Computed values

| formula | space group | functional | result |
|---|---|---|---|
| cubic VMnBe<sub>4</sub> | F-43m | r²SCAN | largest atomic moment 2.63 μB; magnetisation 0.00 T; size of the spin polarisation at Fermi level 74 % |
| rhombohedral Ba<sub>4</sub>Al<sub>2</sub>O<sub>7</sub> | R-3m | GGA-PBE | calculated least direct gap 2.04 eV |
| LaRh2Ga2 | P4/nmm | r²SCAN | density 8.54 g/cm³; cohesive energy 4.99 eV/atom; states at Fermi level 0.46 per eV per atom |
| trigonal Li<sub>5</sub>Sc<sub>2</sub>Zr<sub>3</sub>S<sub>10</sub> | P3m1 | r²SCAN | net moment 0.0 μB/atom |
| tetragonal RuRhGaGe<sub>2</sub> | P-4c2 | HSE | calculated band gap 0.3 eV |
| tetragonal KNpIrH<sub>6</sub> | P4/nmm | r²SCAN | energy of formation -0.5 eV/atom |
| Sr3EuO4 | Cmmm | r²SCAN | shear modulus 61.7 GPa; Young's modulus 152 GPa |
| CaCu2Ga | P63/mmc | r²SCAN | volume 19 Å³/atom |